r2SCAN predicts that NbAlLaKO6 (F-43m) has a ρ of 5.56 g/cm^3, an energy relative to competing phases of 57 meV/atom and a cohesive energy Ec of 6.33 eV atom⁻¹. r2SCAN predicts that WTa2Mg4O12 (R-3) has a ρ of 6.88 g/cm^3, an energy relative to competing phases of 44 meV/atom and a cohesive energy Ec of 6.32 eV atom⁻¹. r2SCAN predicts that Sn2Ag3Ge3As6 (I-43m) has a ρ of 6.33 g/cm^3, an energy relative to competing phases of -13 meV/atom and a cohesive energy Ec of 3.21 eV atom⁻¹. r2SCAN predicts that Ga3Y2LuO9 (P6_3cm) has a ρ of 6.45 g/cm^3, an energy relative to competing phases of 36 meV/atom and a cohesive energy Ec of 6.10 eV atom⁻¹.